{"compound": "product complex of the gas-phase reaction Si(CH3)3(OCH3) + Si(OH)(NH2)3 → Si(CH3)3(OSi(NH2)3) + CH3OH", "system": "singlet; second reactant: a molecular model of a silanol on nitride; surface modeled: silicon nitride", "method": "PW6B95-D3(BJ)//ωB97X-D3(BJ)", "remark": "not checked against measurements", "relative enthalpy at 298 K (vs. separated reactants) [kJ mol⁻¹]": -53.1}
{"compound": "intermediate of the gas-phase silylation Ir(C2H4)2Cp + SiH4 → Ir(C2H4)2(SiH3) + CpH", "system": "S = 0, has the new Ir–Si bond and the Ir–C bond to be cleaved, lacks the other reacting bonds", "method": "r2SCAN-D4//ωB97X-D3(BJ)", "remark": "not checked against measurements", "relative enthalpy at 298 K (vs. separated reactants) [kJ mol⁻¹]": 25.2}